Simulation summary

compound & space group & theory & mean electron effective mass [electron masses] & measured \\
\hline
CeClF2 & Cmcm, orthorhombic & r2SCAN+U & 20.00 & - \\
IrNiKBr6 & P312, trigonal & r2SCAN+U+rVV10 & 7.10 & - \\
NbTlNa2S4 & Fmm2, orthorhombic & r2SCAN+rVV10 & 1.50 & - \\
potassium tetratitanate (K2Ti4O9) & C2/m, monoclinic & DFT-r2SCAN & 2.80 & - \\
USr2Cs3O6 & C2/m, monoclinic & r2SCAN+U & 0.68 & - \\
AuBiO3 & Pnma, orthorhombic & r2SCAN+rVV10 & 1.40 & - \\
CoMgCl4 & P2/m, monoclinic & r2SCAN+U+rVV10 & 42.00 & - \\
VCr4TlS8 & Cm, monoclinic & DFT-r2SCAN & 19.00 & - \\
ThPb2Cl8 & Cm, monoclinic & r2SCAN+rVV10 & 1.10 & - \\
C5H8O4 & C2/c, monoclinic & r2SCAN+rVV10 & 6.50 & - \\
Ca3SrSe4 & P4/mmm, tetragonal & r2SCAN+rVV10 & 0.40 & - \\
LaHoS3 & P21/m & DFT-r2SCAN & 0.50 & - \\
Bi14O16(SeO4)5 & C2 & DFT-r2SCAN & 0.94 & - \\
C3H8N2O & P2_1/c, monoclinic & r2SCAN+rVV10 & 1.90 & - \\
MnLi8O6 & R-3, rhombohedral & r2SCAN+U & 3.70 & - \\
CsBa(BH4)3 & P21212 & DFT-r2SCAN & 1.40 & - \\
C10H12O4N2 & P-1, triclinic & r2SCAN+rVV10 & 4.10 & - \\
NiGeF6 & P-31c, trigonal & r2SCAN+U & 13.00 & - \\
Cu2SrGeSe4 & Pmn2_1, orthorhombic & r2SCAN+rVV10 & 0.18 & - \\
WO(P2O7) & Pnma & r2SCAN+rVV10 & 1.40 & - \\
PuBrCl2 & Cc, monoclinic & r2SCAN+rVV10 & 10.00 & - \\
K2PdTeSe & Imm2 & r2SCAN+rVV10 & 0.50 & - \\
GaPO4·H2O & C2/c & DFT-r2SCAN & 0.50 & - \\
TlBr & Cmcm & r2SCAN+rVV10 & 0.30 & TlBr (Pm-3m): electron mass = 0.52 m_e (polaron mass, low temperature, cyclotron resonance) \\